Computed values

r2SCAN on r2SCAN+rVV10 geometries predicts that a C atom (in C6H21HfN3O4Ta; bonded to 3 H and N; one of 6 alike) of the adsorbed product of the step Ta-O-H* + Hf(NMe2)4 → Ta-O-Hf(NMe2)3* + HNMe2 (earlier: TaCl5 binds at O-H and loses Cl as HCl, then H2O replaces the grafted group's Cl with OH, releasing HCl (four times)) on α-cristobalite SiO2(101) surface with 4.9 single silanol groups per nm² (adsorbed at an areal density of 0.61/nm²) (remark: the product may have lower forms) has a ground-state q_Bader(C) of 0.34 e, a net Bader charge of the core-ionized carbon atom, core-hole charge included of -0.77 e, a number of electrons gained by the adsorbate on core-hole formation from Bader analysis, which overestimates the charge transfer of 0.06 and a CLS_max − CLS_min for C 1s over like atoms (initial state) of 0.47 eV.
ωB97X-D3(BJ) gives gaseous WOBr4⁺ (doublet, rearranged, cation of: tetrabromooxotungsten) a W–O distance of 1.651 angstrom and a d_min(W–Br) of 2.345 angstrom.
LAK on r2SCAN geometries gives an O atom (neighbours Ga at 1.91 Å (which has 4 O), Ga at 1.95 Å (4 O), Zn at 2.01 Å (4 O), In at 2.29 Å (5 O); 2.62 Å from the defect) at an O vacancy (charge 0; the missing O was bonded to 2 In, 1 Ga and 1 Zn; nearest metals In at 1.4 Å, Ga at 1.6 Å, In at 2.5 Å, Zn at 2.6 Å and Ga at 3.7 Å) in a-In–Ga–Zn–O with cation ratio In:Ga:Zn = 1:3:2 (remark: such values missed their lab check; a learned potential made the glass) a ¹⁷O quadrupolar coupling constant C_Q of -1.55 MHz and an EFG tensor asymmetry of 0.74.
r2SCAN+rVV10 gives a single Cu adatom on the Cu/Co(0001) surface alloy with 25% Cu in the top layer (remark: not checked against measurements; the added element's arrangement is assumed) an adatom migration barrier for hopping in the most favorable direction of 0.208 eV.
r2SCAN+rVV10 predicts that single-layer SnS2 stacked on polar single-layer CuInP2Se6 (√3×√3 SnS2 on the Cu-free side of the 1×1 polar layer, rotated 30°, polar layer strained to match and polarized away from the interface) (remark: not checked against measurements) has a valence band maximum relative to the vacuum above (at Γ in the supercell's folded zone) of -5.972 eV, a wavefunction weight on layer 1 from the bottom at the valence band edge Ev of 100 %, a wavefunction weight on layer 2 from the bottom at the valence band edge Ev of 0.00 %, a conduction band minimum relative to the vacuum above (at M in the supercell's folded zone) of -5.144 eV, a CBM weight on layer 1 from the bottom of 4 % and a CBM weight on layer 2 from the bottom of 96 %.
LC-ωPBE-D3(BJ)/SMD//B3LYP-D4 with no outer waters and a literature proton hydration energy gives the aqueous-phase deprotonation reaction [In(OH)(H2O)5]²⁺ → [In(OH)2(H2O)4]⁺ + H⁺ (remark: the same calculation in ωB97M-V/SMD missed its lab check; the method's mean absolute error on like measurements is 4.1 log units) an acid ionization constant (pK_a) at 25 °C of 3.5.
optB88-vdW//rev-vdW-DF2 predicts that the HCHO(a) → HCO(a) + H(a) step on the C49-TiSi2(021) slab terminated by Si (bulk cell with a < c < b) (remark: the same calculation in rev-vdW-DF2 missed its lab check) has a transition-state energy relative to the gas-phase reactant of -0.78 eV.
HSE06+D3(BJ)//r2SCAN+rVV10 gives a single Zn atom adsorbed on clean GaN(10-10) (remark: the same calculation in r2SCAN+rVV10 missed its lab check on metal adatoms) an energy of adsorption from the free atom (negative for stable adsorption) of -1.100 eV.
PBE0-D3(BJ)//ωB97X-D3(BJ) gives gaseous GeMeI (name: iodo(methyl)germanium) (remark: not checked against measurements; probably a little low, as the bonds to iodine come out too short) an EA (vertical) of 1.11 eV and a VDE of the anion of 1.39 eV.
LAK + Boltzmann transport with a constant mean free path predicts that trigonal Pd13Tl9 (P-3m1, no. 164) (crystal structure from r2SCAN) (remark: not checked against measurements) has a transverse orbital magnetoresistance Δρ/ρ at Bλ = 100 T nm (averaged over three axes) of 8.0 %, a transverse orbital magnetoresistance Δρ/ρ at Bλ = 1000 T nm (averaged over three axes) of 110 %, an orbital Δρ/ρ (B ∥ I, three-axis average, Bℓ = 100 T nm) of 4.4 % and an orbital Δρ/ρ (B ∥ I, three-axis average, Bℓ = 1000 T nm) of 43 %.
RPBE//rev-vdW-DF2 gives Ru(acetylacetonato)3 on (0001)-oriented Ru with predeposited H at an areal density of 7.5 atoms/nm² (1.59 nm² cell, acac: acetylacetonate) (remark: the same calculation in rev-vdW-DF2 missed its lab check on clean surfaces) an E_ads (negative if bound) of 1.55 eV and an adsorption energy difference from the bare surface (positive if weaker) of 0.49 eV.
r2SCAN gives tantalum at the Σ3 (111) coherent twin boundary with a [1-10] tilt axis in fcc copper (sitting substitutionally on Cu positions, solute excess counted as 6.02 solute atoms per nm²) (remark: the solute's site lies off the boundary plane) a d_min(Ta-Cu) of 2.53 angstrom, a net Bader charge of the Ta solute atom of 1.17 e and a GB expansion along the plane normal, referenced to the clean GB of 0.24 angstrom.
r2SCAN-D4//ωB97X-D3(BJ) gives an intermediate of the gas-phase ligand exchange Ir(acac)(CO)2 + BH3 → IrH(CO)2 + BH2OC(CH3)(CHC(CH3)(O)) (singlet, with both the old and the new bonds; acac: acetylacetonate) (remark: not checked against measurements) a H − H(separated reactants) at 298 K of -64.2 kJ mol⁻¹.
rev-vdW-DF2//r2SCAN+rVV10 gives the reaction In* + F* + Al(CH3)3(g) → In(CH3)* + AlF(CH3)2(g) at a top In atom (originally bonded to 3 O and 3 F) on F-terminated bixbyite In2O3(111) (3.4 F nm⁻²) (1.78 nm^2 surface supercell) (remark: not checked against measurements; a state may be metastable) a ΔE of ligand uptake of -0.21 eV.
r2SCAN-D4//ωB97X-D3(BJ) gives the gas-phase dissociative ionization e⁻ + CuCp(SMe2) → Cu(SMe2) + Cp⁺ + 2 e⁻ (remark: not checked against measurements) a minimum energy thermochemically required for the reaction at 0 K of 11.59 eV.
PBEsol gives the band of the Ge-Si stretch of SiH bonded to Ge and two Si (mixed with the motion of the slab's own bonds; one mode per cell) at the reacting site after the step SiH2* → SiH* + H* (bridging neighbouring atoms of two dimers in one row (Si and Ge)) on (001)-oriented silicon (2×1 surface, bare apart from the active site) (supercell cross-section 2.4 nm²) (remark: not checked against measurements; the product may have lower forms; less sure, as it couples to atoms that were held; rough, from few k-points) an IR intensity per cell summed over both in-plane directions of 45 km/mol.
r2SCAN+rVV10//rev-vdW-DF2 predicts that C2* decomposition to 2 C* over rhodium (211) (remark: the same calculation in rev-vdW-DF2 missed its lab check; the slab's lower magnetic state isn't used) has an ETS − EIS, with the adsorbed reactant as initial state of 1.53 eV.
r2SCAN+rVV10//rev-vdW-DF2 gives CH3N(CH2)CH3 adsorbed on the Al/Co-terminated CoAl(110) surface (remark: the same calculation in rev-vdW-DF2 missed its lab check; the slab's lower magnetic state isn't used) a reaction energy to form it from the gases CH4, NH3 and H2 of 2.20 eV.
r2SCAN+rVV10 predicts that wz-GaN:Li,P with 12.5% Li and 12.5% P as percentages of all cation sites (0 GPa, Ga36Li6P6N48 quasirandom supercell, single configuration, one polar domain) (remark: this method missed its lab check) has a 33 component of the piezoelectric strain tensor d of 1.9 pm/V, a 31 component of the piezoelectric strain tensor d of -1.2 pm/V, a 15 component of the piezoelectric strain tensor d of -3.1 pm/V and a d33,f piezo coefficient of a clamped thin film (c-axis direction) of 1.25 pm/V.
rev-vdW-DF2 on r2SCAN+rVV10 geometries predicts that the reaction Al-N + H2O → Al-OH + H-N of one molecule with one Al-N bond in vitreous Al3O3N (minimum over the sampled bonds of this type) (remark: the same calculation in r2SCAN+rVV10 missed its lab check on reaction energies; a learned potential made the glass; the search is unsure in glasses with a metal; the attacked bond doesn't fully break) has a reaction energy ΔE referenced to the isolated molecule and the bare glass, negative if favorable of -0.99 eV.
r2SCAN+rVV10 gives the reaction C=C + HF → C(F)-CH of one molecule with one C=C bond in hydrogenated a-C containing 36 atom % H (C96H54 supercell) (at one 1.34 Å bond picked as typical, with the attacked C bonded to 3 C, and the double bond's other C to 1 H and 2 C at angles of 118° and 118° to the bond, in the product) (remark: the glass is a bond-switching model) a net atomic charge on the attacked C (Bader) of 0.48 e, a Bader charge of the double bond's other C of 0.06 e, a Bader charge on the F atom of the molecule of -0.67 e and a q_Bader(transferred H) of 0.00 e.
rev-vdW-DF2//r2SCAN+rVV10 predicts that the reaction Hf(CH3)* + F* + Al(CH3)3(g) → Hf(CH3)2* + AlF(CH3)2(g) at a top Hf atom (originally bonded to 6 F) on (100) surface of HfF4 (1.52 nm^2 surface supercell) (remark: not checked against measurements) has a ΔE of ligand uptake of 0.45 eV.
ωB97M-V/SMD//B3LYP-D4 with no outer waters predicts that Sn(HO2)3(OH)3²⁻ (aq) (octahedral, singlet, ligand bound by 3 O, protonated at O ×3; ligand, in any protonation state: peroxide) has an orbital energy of the HOMO of -9.000 eV, a LUMO energy level (E_LUMO, potentially a diffuse state) of 0.669 eV, an implicit-solvent free energy of solvation of -834.7 kJ mol⁻¹ and a μ (center-of-mass origin) of 4.99 D.
PBEsol on HSE06 geometries gives the mean line of the regular O atoms inside the amorphous HfO2 in a stack of HfO2 on (001) Si with a nitrided SiO2 IL (remark: one small model of the interface) a site-to-site standard deviation of the initial-state O 1s binding energy shift of 0.30 eV.